DFT results

## Mo$_{4}$Sn$_{3}$PbO$_{16}$ (space group Pm, no. 6)
r2SCAN results
B$_{0}$: 19 GPa

## LiCu4Sb (space group F-43m)
PBEsol results
heat of formation: -0.1 eV per atom

## Al$_{4}$Ga$_{2}$O$_{9}$ (space group P3c1, no. 158)
HSE06 results
calculated minimum direct energy gap: 6.61 eV
bandgap calculated with spin–orbit coupling (SOC): 6.54 eV
mass per unit volume: 4.90 g cm⁻³
decomposition energy ΔE$_{d}$ (compound minus competing phases): 17 meV per atom

## Cd$_{6}$Cs$_{4}$S$_{9}$ (space group P1, no. 1)
G0W0 from r2SCAN (with r2SCAN's spin-orbit coupling added) results
calculated lowest direct energy gap at the G0W0 level including spin–orbit interaction: 3.35 eV
calculated energy difference between the lowest direct and fundamental quasiparticle gaps (G₀W₀ including spin–orbit coupling): 0.01 eV